DFT results

formula & symmetry & system & method & remark & surface energy [J/m2] \\
\hline
PtIr8 & I4/mmm & (1 0 1) surface plane, 6.9 Å slab & r2SCAN meta-GGA & - & 2.99 \\
AgNbHf2 & P4/mmm & (1 1 0) surface plane, 7.1 Å slab & HISS & doubtful: it includes the strain energy of another functional's geometry & 2.04 \\
Zn2Y2Ca & P4/mbm & (1 0 1) surface plane, 11.8 Å slab & DFT-LDA & doubtful: it includes the strain energy of another functional's geometry & 1.05 \\
AgPd5 & Cmmm & (0 1 0) surface plane, 11.7 Å slab & HSE06 hybrid DFT & doubtful: it includes the strain energy of another functional's geometry & 1.48 \\